| Formula | Symmetry | Case | Method | Result |
|---|---|---|---|---|
| HfCrNb2C4 | C2/m, No. 12 | spins ferromagnetic | DFT-r2SCAN | electronic density of states near the Fermi level (within about 0.4 eV) 0.271 states/eV per atom; spin polarisation of the electronic states near the Fermi level -6.23 %; largest atomic spin magnetic moment 2.429 μB |
| ZrPt2In | Pm-3m, No. 221 | - | DFT-PBEsol | electronic density of states near the Fermi level (within about 0.4 eV) 0.437 states/eV per atom; highest Gamma-point phonon wavenumber of the calculated cell 239.1 cm⁻¹ |
| Hf4TiSe8Te2 | P3m1, No. 156 | - | LAK | electronic density of states near the Fermi level (within about 0.4 eV) 0.237 states/eV per atom |
| Ti2ZrMoS8 | P2/m | -2.25% uniaxial strain along [100], other dimensions held | rVV10 | electronic density of states near the Fermi level (within about 0.4 eV) 0.418 states/eV per atom; spin polarisation of the electronic states near the Fermi level 4.23 %; largest atomic spin magnetic moment 0.400 μB; strain-induced change in total energy 4.297 meV/atom; uniaxial stress (+ tensile, − compressive) -3.074 GPa |
| Ba4ZnAg2Al | Pmm2, No. 25 | Pmm2 order with 0% unlike pairs | DFT-r2SCAN | electronic density of states near the Fermi level (within about 0.4 eV) 0.800 states/eV per atom; energy difference ΔE with respect to the Pmm2 arrangement having 50% dissimilar-atom pairs -9.828 meV/atom |
| Ni2GeS4 | Fd-3m, No. 227 | -1.5% biaxial strain in the (001) plane | vdW-DF3-opt1 | electronic density of states near the Fermi level (within about 0.4 eV) 0.663 states/eV per atom; strain-induced change in total energy 1.193 meV/atom; ⟨σ∥⟩ (tension positive) -0.552 GPa |
| La5Nb2O12 | C2/m | +2.25% uniaxial strain along [100] | vdW-DF-cx | electronic density of states near the Fermi level (within about 0.4 eV) 0.110 states/eV per atom |
| Sb3Ga3N5As | P3m1, No. 156 | +1% biaxial strain in the (0001) plane, other dimensions held | rev-vdW-DF2 | electronic density of states near the Fermi level (within about 0.4 eV) 0.257 states/eV per atom; strain-induced change in total energy 2.277 meV/atom; ⟨σ∥⟩ (tension positive) 2.167 GPa |